First-principles data

Crystal & Symmetry & Theory & Density of states within about 0.4 eV of the Fermi level [states/eV per atom] \\
\hline
WSiC$_{2}$ & P6$_{3}$mc & DFT-PBEsol & 0.389 \\